At the ωB97X-D3(BJ) level, the gas-phase oxidative-addition pathway from IrCl3 + HCl to IrHCl4 shows a reaction entropy at 298 K and 1 bar of -149.9 J/(mol K) and a zero-point contribution to the reaction enthalpy of 6.9 kJ/mol. At the HSE06 ΔSCF on r2SCAN+rVV10 geometries level, a surface Zn atom (bonded to 3 O and F; 2.6 Å below the surface's top heavy atom; one of 4 alike) of fluorinated wurtzite ZnO(10-10), with 11.9 F per nm² (remark: its lab check passed, but had no case like this; the surface is metastable, as it has a lower form; its calibration, in a metal, may not carry over) shows a core-level Zn 2p3/2 binding energy (from the vacuum level, calibrated to one measured line) of 1028.15 eV. At the ωB97X-D3(BJ) level, the ligand-exchange pathway from Nb(CH3)3Cl2 + AlCl3 to Nb(CH3)2Cl3 + Al(CH3)Cl2 in the gas phase shows a Nb-C distance (reacting bond in the first reactant) of 2.13 Å, a Nb-C Mayer bond order (reacting bond in the first reactant) of 1.13, a Hirshfeld charge on the Nb in the first reactant of 0.79 e, a Al-Cl distance (reacting bond in the second reactant) of 2.07 Å, a Al-Cl Mayer bond order (reacting bond in the second reactant) of 1.27 and a Hirshfeld charge on the Al in the second reactant of 0.54 e. According to r²SCAN, a free-standing 0.63 nm thick (110) film of RuAl (Pm-3m) (3 atomic layers, with 7.9 F atoms/nm² adsorbed in an ordered layer on the top face) has a density of states at the Fermi level (per atom of the conductor) of 0.875 states/(eV atom). At the ωB97M-V//PBE0-D3(BJ) level, the gas-phase reaction [Ge(OtBu)2]2 → 2 Ge(OtBu)2 (remark: not checked against measurements) shows a dissociation enthalpy at 298 K of 108.4 kJ/mol, a Gibbs energy of reaction at 298 K and 1 bar of 42 kJ/mol, a Gibbs energy of reaction at 500 K and 1 bar of -4 kJ/mol and a Gibbs energy of reaction at 700 K and 1 bar of -49 kJ/mol. At the LAK on r2SCAN geometries level, monoclinic β-Ga$_2$O$_3$ (C2/m) with 1.11% of the O atoms replaced by F (6.3×10²⁰ cm⁻³) (uncharged dopants in a regular array, each next to 3 gallium atoms (1 in tetrahedral positions), r2SCAN lattice as before doping, mirror-only site symmetry, SOC ignored) (remark: the same calculation in HSE06 missed its lab check; another form is close in energy, and other methods may prefer it) shows a Fermi level above the valence band edge of 4.019 eV, a rise of the absorption edge of 0.783 eV, an optical effective mass of the electrons of 0.393 m_e and a unscreened plasma energy of 1.49 eV. At the PBEsol ΔSCF on r2SCAN+rVV10 geometries level, a surface Al atom (bonded to 3 O, and to Cl of the adsorbate; 0.2 Å above the adsorbate-free surface's top heavy atom; one of 3 alike) beside reacted SiHCl3 (split into Cl2HSi (on Al and O) and Cl (on Al)) on clean α-Al$_2$O$_3$(0001) (adsorption density 0.73 nm⁻²) (remark: its lab check passed, but had no case like this; other products may be lower) shows a core-level Al 2p3/2 binding-energy shift (relative to the substrate's own line) of 0.33 eV. According to harmonic transition-state theory on rev-vdW-DF2, the reaction C2* → 2 C* on Al-terminated γ-TiAl(110) (remark: this method missed its lab check on barriers; the saddle has no imaginary mode on a rigid slab; the surface itself rearranges; the barrier may be too low, as DFT didn't follow the whole path) has a log10 of the forward rate constant in s⁻¹ (200 °C) of 2.9, a log10 of the forward rate constant in s⁻¹ (300 °C) of 4.6, a log10 of the forward rate constant in s⁻¹ (400 °C) of 5.8 and a log10 of the backward rate constant in s⁻¹ (300 °C, per site at unit coverages) of 1.7.